Experiment gives GaN (P63mc) an ionisation energy of 7.5 eV (p-type; sum of electron affinity and band gap). Calculations on the (110) surface of zinc-blende GaN [F-43m] (8.0 Å film) with DFT-PBEsol yield an ionization energy of 5.81 eV.
With DFT (LDA), we obtain for neutral O at an interstitial site in Ti5Al2C3 MAX phase (40-atom cell, μi = μi(pure element)) a formation enthalpy of -4.39 eV.
Calculations on Cu2CdSnTeS3 [#8] with PET-OMAD-S (machine-learned potential) yield an average volume per atom of 22.6 Å³ per atom.
Calculations on an In-on-Ge substitution (next to 6 Se) in GeSSe [#164] (doped with 12.5% indium) with r²SCAN+D3(BJ) yield a lattice constant a of 3.516 Å, a unit-cell edge length c of 12.14 Å, an avg. dopant–NN distance (6 neighbors) of 2.648 Å and a relative change in volume per atom of 1.822 %.
With MACE-MPA-0 (machine-learned potential), we obtain for the (100) surface of tetragonal SrTiO3 [I4/mcm] (11.0 Å film) a surface energy per unit area of 0.88 J m-2.
Calculations on a Ga2AlAs3(11-20) slab [#156] (d_slab = 10.2 Å) with DFT-r2SCAN (remark: doubtful: it includes the strain energy of another functional's geometry) yield a surface energy per unit area of 0.76 J m-2.
With MACE-MPA-0 (machine-learned potential), we obtain for NaLuO2 [#141] a bulk modulus K of 101 GPa.
With PBE+D3(BJ), we obtain for a neutral Se-on-W antisite defect (site 1 of 2) in NbW2MoSe8 [#25] (24-atom host supercell) a DOS near EF (about ±0.4 eV) of 0.243 states/eV per atom.
With DFT-PBEsol, we obtain for ScSi2NbO8 [I-4m2] an average high-frequency dielectric constant of 4.700, a polarization-averaged long-wavelength refractive index of 2.168 and an optical birefringence (extraordinary minus ordinary) of 0.064.
Calculations on ScCoTe [#216] with DFT-r2SCAN (remark: doubtful: it includes the strain energy of another functional's geometry) yield a formation enthalpy of -0.80 eV/atom.
With DFT-r2SCAN, we obtain for Ag9Ga2Sn [#164] (remark: doubtful) a mixing enthalpy with respect to Pm-3m Ag3Ga and Pm-3m Ag3Sn of 6.131 meV atom⁻¹.
Experimentally, bulk PbS (rocksalt, Fm-3m) has a smallest direct gap of 0.41 eV (300 K, direct). With DFT (LDA), we obtain for a rock-salt lead sulfide(001) slab (d_slab = 8.8 Å) a computed lowest direct band-gap energy E_dir of 0.801 eV.
With WC, we obtain for a rhodium(001) slab [#225] (d_slab = 17.2 Å) a DOS near EF (about ±0.2 eV) of 1.475 states/eV per atom.
Calculations on Na3LiC2O6 [#8] with DFT-r2SCAN (remark: doubtful: the cell isn't fully relaxed) yield a formation enthalpy of -1.90 eV/atom.
With DFT-r2SCAN, we obtain for dicalcium nitride [#166] a DOS near EF (about ±0.2 eV) of 0.266 states/eV per atom and an average Fermi velocity of 5.208 10⁵ m/s.
Calculations on a neutral Ga vacancy in Na2GaAlO4 [Pc] (32-atom cell, from the pure elements) with SevenNet-l3i5 (machine-learned potential) yield a formation enthalpy of 9.59 eV.